Gd$_2$S$_2$Te [I4/mmm] by PET-OMat-S (machine-learned potential) (remark: without LO-TO splitting) => top optical phonon 313 cm-1
ZnGaAsS [R3m], +1.6% biaxial strain in the (0001) plane by PET-MAD-S 1.6 (machine-learned potential) => volume 22 Å³/atom
Cu$_4$Ge [P4/nbm] by r2SCAN+SOC (remark: doubtful) => density of states within about 0.2 eV of the Fermi level 0.247 states/eV per atom
ZnHgSeTe [P1], 58% unlike-species pairs, P1 ordering by MACE-MPA-0+D3(BJ) (machine-learned potential) => energy of formation -0.3 eV/atom
C$_{14}$H$_{18}$Ag$_2$Cl$_4$As$_2$ [C2/m] by optB88-vdW => density of states within about 0.4 eV of the Fermi level 0.097 states/eV per atom
BaCsP [P4/nmm] by HSE06 => calculated smallest direct gap 1.602 eV, shear modulus (Hill average) 5.12 GPa, Young's modulus (Hill average) 13.89 GPa, elastic constant C11 29.33 GPa, elastic constant C12 4.51 GPa, elastic constant C13 12.01 GPa
Ag₂MgSiTe₄ [I4̄2m] by N12 => energy of formation -0.2 eV/atom
Cu$_8$U$_3$ScSi$_8$ [I4mm], +4.5% (001) biaxial strain by r²SCAN => density of states within about 0.4 eV of the Fermi level 0.563 states/eV per atom, spin polarisation near the Fermi level 41.90 %, largest spin moment on one atom 2.289 μB, energy relative to the unstrained cell 29.34 meV/atom, mean in-plane stress, positive in tension 6.219 GPa
Na4CaBi2 [R-3m] by PET-MAD-S 1.6 (machine-learned potential) => lowest optical phonon at the zone centre (negative if imaginary) 47.74 cm⁻¹
Ga$_3$Co$_2$Mn [P4/mmm], at p = 4 GPa by rSCAN => net moment 0.4 μB/atom
Ag3TlZrS4 [P-43m], +0.5% biaxial strain in the (001) plane by r²SCAN (remark: doubtful) => mean electron mass 0.66 m_e
MnV$_2$S$_4$Se$_2$ [P3m1] by r2SCAN+rVV10 => density of states within about 0.2 eV of the Fermi level 0.347 states/eV per atom, spin polarisation near the Fermi level 0.07 %, largest spin moment on one atom 3.267 μB